Computed values

Calculations on substitutional As on the Ga site near the As-terminated GaAs(001) surface covered with Al₂O₃ (5.2 Å into the GaAs from interface 2, the lower As-terminated (001) face of GaAs against Al2O3, at a site bonded to 4 As) with HISS (remark: one site in one model; shallow levels aren't counted) yield a preferred charge state in the p-type limit (Fermi level at the GaAs VBM) of 2 e and a most stable defect charge when the Fermi energy is at the bottom of the GaAs conduction band of 0.00 e.